Task: estimate the r²SCAN+rVV10 result for XeF2 adsorbed on bare CoSi2(111), ending in a Si-Co-Si trilayer (coverage 0.91 per nm², reacted: split into Xe (unbound) and 2 × F (on Si), 2 Xe-F bonds opened).
Answer: shortest bond from adsorbate F to surface Si 1.61 Å

Task: estimate the r²SCAN+rVV10 result for atomic F adsorbed on bare α-quartz SiO2(0001), closed by siloxane bridges (coverage 0.70 per nm²) (remark: a bond of the surface opens).
Answer: shortest bond from adsorbate F to surface Si 1.56 Å